First-principles data

formula	case	method	remark	log10 of the backward rate constant in s⁻¹ (300 °C, per site at unit coverages)
bond-breaking step CH₃OH* → CH₂OH* + hydrogen adatom on molybdenum (321) with a preadsorbed CH₂CHCH₂ density of 2.7 nm⁻²	slab area 1.11 × 10⁻¹⁴ cm² per cell	harmonic transition-state theory on RPBE//rev-vdW-DF2	the layer rearranges into a higher form than its reference, and a lower one may exist	1.4